* Au4Li2Pd [Immm]: r²SCAN+SOC (remark: doubtful: it includes the strain energy of another functional's geometry) enthalpy of mixing ΔH$_{mix}$ from the Immm end members Au$_4$Li$_3$ and Au$_4$Pd$_3$ -20.91 meV/atom